First-principles data

At the rev-vdW-DF2 level, a 3-atom Mg nanocluster on a single-layer 1T-HfS2 nanosheet (most favorable adsorption geometry found, cluster unreacted with the surface) (remark: the same calculation in r2SCAN+rVV10 missed its lab check) shows a binding energy per atom relative to isolated adatoms (positive = bound) of -0.14 eV, a single-atom removal energy, referenced to an isolated adatom on the surface of -0.10 eV, an E/atom above the bulk metal of 0.17 eV and a binding energy per atom relative to free atoms (positive = bound) of 1.20 eV.

According to r2SCAN meta-GGA, an O atom (bonded to 4 In; 3.77 Å from the defect) at an O vacancy (charge +2; the missing O was bonded to 3 In and 1 Ga; nearest metals In at 2.1 Å, Ga at 2.2 Å, In at 2.3 Å, In at 2.6 Å and Ga at 3.4 Å) in amorphous InGaO_x (In/Ga = 1/1) (remark: such values missed their lab check; a learned potential made the glass) has a ¹⁷O C_Q of 1.91 MHz and an EFG tensor asymmetry of 0.86.

At the binary-encounter-Bethe (BEB) theory on Hartree-Fock orbitals with an ωB97M-V threshold level, gaseous MnCp(CO)2(CNMe) (name: dicarbonyl(cyclopentadienyl)(methyl isocyanide)manganese) (remark: not checked against measurements; its ionization threshold is unsure) shows a ⟨σ_ion v⟩ for Maxwellian electrons at kT_e = 2 eV of 1e-15 m³/s, a ⟨σ_ion v⟩ for Maxwellian electrons at kT_e = 3 eV of 5.8e-15 m³/s, a ⟨σ_ion v⟩ for Maxwellian electrons at kT_e = 5 eV of 3.2e-14 m³/s and a ⟨σ_ion v⟩ for Maxwellian electrons at kT_e = 10 eV of 1.6e-13 m³/s.

At the DD-PBE0 on HSE06 geometries level, vanadium substituting for silicon paired with a silicon-on-carbon antisite defect in 4H-SiC [P63mc] (4H polytype, charge 0, spin 1/2, on the quasi-cubic site of C and the quasi-cubic site of Si, about C1 symmetry, nucleus: Si with 3 C at 1.88 to 1.89 Å and 1 Si at 2.19 Å, 3.77 Å from the atom with the most spin) (remark: the isotropic part lacks core polarization) shows an isotropic ²⁹Si hyperfine parameter A_iso of -17.5 MHz and an axial spin-dipolar term b of the ²⁹Si A-tensor (A∥ = a_iso + 2b) of -1.58 MHz.